Calculated properties

rock salt ThC, P dopant on a C site (PC), site fraction 1/16 by DFT (r2SCAN) → mean density of states in a window of roughly ±0.4 eV centred on EF 0.397 states/eV per atom
tetragonal Ni6SiSb in P4/mmm, Sn dopant on a Si site (SnSi), site fraction 1/4 by r2SCAN+SOC → mean density of states in a window of roughly ±0.4 eV centred on EF 0.633 states/eV per atom
cubic PdSbF6(001) in Fm-3m, 8.3 Å thick film by hybrid DFT (HSE06) (remark: doubtful: the cells may be in different spin or electronic states, so their differences needn't come from the stated change) → mean density of states in a window of roughly ±0.2 eV centred on EF 0.349 states/eV per atom
NiAs-type CoSb by DFT (r2SCAN) → mean density of states in a window of roughly ±0.4 eV centred on EF 0.670 states/eV per atom